{"compound": "Zn3P2O8", "space_group": "P-1", "method": "DFT-HSE06", "Debye temperature (elastic) [K]": 449.3}
{"compound": "ZnAt2", "space_group": "I-42d", "method": "DFT-PBEsol", "remark": "without LO-TO splitting", "highest optical phonon frequency at Γ [1/cm]": 167}
{"compound": "Mn8FeCoZn2", "space_group": "I4/mmm", "method": "PET-OMat-S (machine-learned potential)", "remark": "not the ground state", "elastic modulus C44 [GPa]": 99.37, "Voigt-Reuss-Hill Poisson ratio ν_VRH": 0.251, "polycrystalline P-wave velocity [km s⁻¹]": 4.969, "aggregate shear-wave velocity VS [km s⁻¹]": 2.864, "Debye temperature (elastic) [K]": 412.9}
{"compound": "orthorhombic Ti-Ni-Pd-Al compound Ti5Ni3Pd3Al", "space_group": "Imm2", "system": "at 9 GPa", "method": "EAM (force field)", "remark": "doubtful: it relaxed to a cell whose proportions differ from the given one's by over 8%", "volume per atom [Å^3/atom]": 14}
{"compound": "HfZrO4", "space_group": "I41/amd", "method": "MACE-MPA-0+D3(BJ) (machine-learned potential)", "volume per atom [Å^3/atom]": 11}
{"compound": "rhombohedral platinum palladium selenide (Pt3PdSe8)", "space_group": "R-3m", "system": "[11-20]–[0001] shear strain: +3.6%", "method": "HSE06+D3(BJ)", "density of states within about 0.4 eV of the Fermi energy [states/eV per atom]": 0.066}
{"compound": "Co7Ag", "space_group": "Fmm2", "method": "MACE-MPA-0 (machine-learned potential)", "bulk modulus [GPa]": 175}
{"compound": "tetragonal P2S2Te", "space_group": "I4/mmm", "method": "r2SCAN-L", "volume per atom [Å^3/atom]": 20}
{"compound": "tetragonal Cs2PbF2Br4", "space_group": "I4/mmm", "system": "cell parameters taken from Cs2PbF2Cl4", "method": "DFT-HSE06", "calculated lowest direct bandgap [eV]": 1.845}
{"compound": "chalcopyrite CdSnP2", "space_group": "I-42d", "system": "+2% biaxial strain in the (100) plane", "measured": "unstrained CdSnP2 (chalcopyrite, I-42d): band gap 1.17 eV (direct, lowest interband transition A)", "method": "TASK", "calculated band gap Eg [eV]": 1.3}
{"compound": "tetragonal Pt-Ni-Zn compound Pt5NiZn4", "space_group": "P4/mmm", "method": "DFT-r2SCAN", "volume per atom [Å^3/atom]": 14}
{"compound": "hexagonal La2O3", "space_group": "P-3m1", "method": "BLYP", "remark": "doubtful", "average electron effective mass [m_e]": 1.47}
{"compound": "cubic BiTe (bismuth monotelluride)", "space_group": "Fm-3m", "method": "r2SCAN+D3(BJ)", "density of states within about 0.4 eV of the Fermi energy [states/eV per atom]": 0.756}
{"compound": "rhombohedral titanium tin platinum sulfide (TiSnPtS6)", "space_group": "R3", "system": "(0001)-plane biaxial strain: +1%", "method": "DFT (LDA)", "remark": "doubtful: it relaxed to a cell whose proportions differ from the given one's by over 8%", "calculated lowest direct bandgap [eV]": 0.544}
{"compound": "ScSb2O4Cl", "space_group": "P4/mmm", "method": "DFT-PBEsol", "static dielectric constant": 32}
{"compound": "ScNiCr2O6", "space_group": "R3", "system": "-3.6% uniaxial strain along [11-20], other dimensions held", "method": "DFT-r2SCAN", "net magnetic moment μ [μB/atom]": 0.3}